Computed values

Si (space group #227), perfect 60° dislocation with an interstitial Ca at its core,, Burgers vector 1/2⟨110⟩, line along ⟨110⟩, glide plane (111), core structure: glide set, with a 5/7 ring and its core atoms paired along the line, one defect per 15.4 Å of line | r²SCAN | distance from Ca to its nearest atom (at the core, charge +2): 2.84 Å | Löwdin charge of Ca (at the core, charge +2): 1.76 e | distance of its best site from the core's centre (charge +2): 0.9 Å | excess Voronoi volume of its best site in the clean core (charge +2): 6.6 %
wurtzite AlN(0001) film sandwiched between two Pt(111) electrodes under short-circuit boundary conditions, 8 cation planes thick, fcc Pt strained to fit the film, single domain, with 1/3 O added for each outermost cation at its top interface, polarized away from the top interface | r2SCAN+rVV10 (remark: not checked against measurements; an electrode reconstructed; an interface reacted) | out-of-plane electric field in the film (negative if it opposes the polarization): 0.8 MV/cm
hydroxylated monoclinic HfO2(-111), with 2.3 terminal OH, 2.3 bridging OH and 2.3 H2O per nm², O atom (bonded to H and C; donating an H bond to O) of intact adsorbed acetic acid, coverage 0.76 per nm² | r2SCAN on r2SCAN+rVV10 geometries (remark: at best metastable, as a reacted form is lower) | Bader charge of O (ground state): -1.23 e | Bader charge of O (with the core hole, counting its charge): -0.71 e | adsorbate's gain of Bader electrons with the core hole (which overstates the charge transfer): 0.18
vapor-phase oxidative addition reaction between Ir(acac)(CO) and HBr yielding IrH(acac)Br(CO), acac: acetylacetonate | r2SCAN-D4//ωB97X-D3(BJ) (remark: the same calculation in ωB97M-V missed its lab check on transition metals' reaction enthalpies) | reaction enthalpy at 298 K: -229.0 kJ/mol
Ta(CH3O)4(NH2)* isomerization to Ta(CH3OH)(CH3O)3(NH)* on ε-TaN(10-11) (N termination) | harmonic transition-state theory on optB88-vdW//rev-vdW-DF2 (remark: the same calculation in rev-vdW-DF2 missed its lab check on barriers; a bond is so stretched that an adsorbate may be little more than its pieces) | log10 of the forward rate constant in s⁻¹ (200 °C): -0.1 | log10 of the forward rate constant in s⁻¹ (300 °C): 2.1 | log10 of the forward rate constant in s⁻¹ (400 °C): 3.6
Al7BN8 (space group #8), interstitial Ru, alloy with ordered site occupancies | G₀W₀@r2SCAN + r2SCAN relaxation energies (remark: a lower state may be missing; less sure for a partly filled d or f shell; an unsure finite-size correction; the host's gap may be too narrow; not converged with the cell's size; not checked against measurements) | transition level above valence band (+3/+2): 1.25 eV
hydroxylated α-cristobalite SiO2(101) with 4.9 single silanols per nm², reaction O-Si(OEt)3* + H2O + H2O → O-Si(OH)(OEt)2* + EtOH + H2O (co-reactant's ligand exchange; following O-H* + Si(OEt)4 → O-Si(OEt)3* + EtOH; the grafted Si is bonded to one O of the surface), 1.63 nm² surface cell | transition-state theory on HSE06-D3(BJ)//r2SCAN+rVV10 (remark: r2SCAN+rVV10 missed its lab check on barriers; a lower path may exist) | log10 of the rate constant of crossing the barrier in s⁻¹ (from the adsorbed state, 100 °C): -8.7 | log10 of the rate constant of crossing the barrier in s⁻¹ (from the adsorbed state, 200 °C): -4.5 | log10 of the rate constant of crossing the barrier in s⁻¹ (from the adsorbed state, 300 °C): -1.7 | log10 of the rate constant of crossing the barrier in s⁻¹ (from the adsorbed state, 400 °C): 0.2
Al2SbAs (space group #115), Te substitutional on As, chemically ordered alloy, elemental reservoirs (Δμi = 0 for all species) | HSE (remark: not checked against measurements) | formation energy with Fermi level in mid gap: 0.23 eV | most stable charge with Fermi level in mid gap: 1 e | formation energy with Fermi level at valence band top (charge +1): -0.44 eV